Calculated properties

| Formula | Space group | Theory | Re(ε) at 633 nm | Imaginary part of the dielectric function at 633 nm |
|---|---|---|---|---|
| tetragonal Ca2Pt3AgSn4 | No. 115 | r2SCAN | -9.2 | 13 |
| trigonal Y3Bi2As | No. 164 | r2SCAN+rVV10 | 11 | 13 |
| orthorhombic Y3ScCSb2 | No. 71 | r2SCAN | 5.7 | 6.8 |
| orthorhombic LaScGe2 | No. 62 | r2SCAN | 8.2 | 13 |
| monoclinic Ca5Ga2Sn5 | No. 12 | r2SCAN | -0.49 | 19 |
| tetragonal Ag8Zn | No. 139 | r2SCAN | -20 | 1.9 |
| orthorhombic HfTaNb14 | No. 65 | r2SCAN | -4.3 | 15 |
| HoFe2Si2 | I4/mmm | r2SCAN | 1.8 | 15 |
| tetragonal Y2Cu4GaGe3 | No. 115 | r2SCAN | 2.0 | 18 |
| orthorhombic CaMg4Au | No. 51 | r2SCAN | -17 | 15 |
| hexagonal CaAg3Al | No. 194 | r2SCAN | -14 | 12 |
| tetragonal MgTaN2 | No. 141 | r2SCAN | 1.1 | 1.1 |
| orthorhombic Ca2MgCu2 | No. 71 | r2SCAN | -13 | 8.2 |
| tetragonal CaRu2Sb2 | No. 139 | r2SCAN | 4.7 | 17 |
| orthorhombic Zr3Pd | No. 63 | r2SCAN | -6.1 | 28 |
| tetragonal CaPd7Te2 | No. 139 | r2SCAN | 0.10 | 17 |